Formula, Symmetry, Case, Method, Remark, Result
CdGeAs1.792P0.208, I-42d, random alloy, r2SCAN+rVV10, -, mixing energy 1.5 meV per atom; enthalpic interaction parameter 0.033 eV per shared site; crystallographic density D_x 5.49 g/cm³; volume in excess of the Vegard's law prediction 0.0 %
strontium calcium oxide (Sr₄CaO₅), "I4/m, no. 87", "Li atom occupying a Sr lattice site, at the allowed chemical potentials that minimize its formation energy", r2SCAN with HSE06 band edges, further charges may be stable, defect formation energy E^f for a mid-gap Fermi level 0.27 eV
KB21H18, C2, "H vacancy, site 4c at 0.24 0.78 0.23", r2SCAN with HSE06 band edges, -, "PL FWHM (300 K, hole capture, initial charge 0) 0.70 eV"
Ta₀.₅Ti₀.₅B₂, "P6/mmm, no. 191", random mixed crystal, r2SCAN meta-GGA, -, mean nearest-neighbor Ta–B bond distance 2.41 Å; mean nearest-neighbor Ti–B bond distance 2.39 Å
α-quartz SiO₂, "P3₂21, no. 154", Sn atom occupying a Si lattice site, r2SCAN with HSE06 band edges, -, unpaired-spin count for q = +1 1; unpaired-spin count for q = 0 0.00; unpaired-spin count for q = -1 1; unpaired-spin count for q = -2 0.00
MgSeO3, Pnma, "Mg migration by the interstitial mechanism, charge: 2, path: the easiest", r2SCAN on a learned potential's paths, -, diffusion barrier 0.51 eV
magnesium cadmium sulfide (Mg₄CdS₅), "I4̄m2, no. 119", "Al atom occupying a Mg lattice site, Wyckoff position 4e (0, 0, 0.4), at the chemical potential limit most favorable to the defect", r2SCAN with HSE06 band edges, -, defect formation energy E^f for a mid-gap Fermi level -0.45 eV
barium magnesium molybdenum oxide (Ba₂MgMoO₆), "Fm3̄m, no. 225", self-trapped hole (STH), r2SCAN meta-GGA, -, E_ST 0.47 eV; energy level above the valence band maximum 1.59 eV; energy cost of the lattice distortion 1.12 eV; hopping activation energy E_a 0.15 eV
strontium copper oxide (Sr₂Cu₃O₅), "Immm, no. 71", "(001) facet, Cu termination above O and, on the other side, SrO termination above CuO", r2SCAN meta-GGA, -, occupied surface-state energy referenced to the valence band top 0.16 eV; azimuthally averaged mean surface stress (tensile > 0) -0.1 N/m
cubic BN, -, vacancy–vacancy defect pair (V_{B}–V_{N}), HSE06 hybrid DFT, v_B(-3) may not be converged; v_N can rearrange into a lower defect, "binding energy for n-type limit, E_F = E_c (positive = bound) 1.85 eV"
defect chalcopyrite ZnGa₂Se₄, -, "neutral Zn vacancy, Zn-rich conditions", r2SCAN meta-GGA, -, formation energy without structural relaxation 3.74 eV; change in total magnetic moment 2 Bohr magnetons
BaCu(SeO₃)₂(100) slab, "Pmn2₁, no. 31", "Se termination above O and, on the other side, Cu termination above 2 O", r2SCAN meta-GGA, -, average surface formation energy 0.47 J m-2; unoccupied surface-state depth (E_c − E_ss) 0.56 eV; azimuthally averaged mean surface stress (tensile > 0) -0.1 N/m
intermetallic MnPd₂, "Pnma, no. 62", "Mn/Pd site exchange, charge: 0", r2SCAN meta-GGA, -, close anti-site pair energy 0.58 eV
AlN, -, "Ni migration by the interstitial mechanism, wurtzite, charge +2, unpaired electrons: 2", RPA+ on r2SCAN's orbitals, this method missed its lab check, activation energy for migration in the (0 0 1) plane 1.97 eV
PbBr3, C2/m, -, r2SCAN+rVV10, -, energy above the convex hull 47 meV per atom; cohesive energy 2.63 eV atom⁻¹; crystallographic density D_x 5.28 g/cm³; E_form (SOC) -0.676 eV atom⁻¹
potassium niobium sulfide (K₃NbS₄), "Pnma, no. 62", "(011) facet, S termination above S, from the bulk band edges", r2SCAN+rVV10, -, E_vac − E_CBM 3.27 eV